Calculated properties

Compound, Space group, Case, Functional, Remark, Result
AuSnSb2, Cmmm, -, AM05, -, density of states within about 0.2 eV of the Fermi level 0.459 states/eV per atom; mean Fermi velocity 9.399 10⁵ m/s
W₂Ru₃Al, "P4/mmm, #123", at the lattice parameters of Ti₂Ru₃Al, optB88-vdW, -, density of states within about 0.2 eV of the Fermi level 1.055 states/eV per atom
In₂Au₄AsBi, "I4/mmm, #139", -, HISS, doubtful: it relaxed to a cell whose proportions differ from the given one's by over 8%, density of states within about 0.2 eV of the Fermi level 0.287 states/eV per atom
ZrTi₃Si₂Ge₂, "Pm, #6", -, DFT-r2SCAN, -, density of states within about 0.2 eV of the Fermi level 0.364 states/eV per atom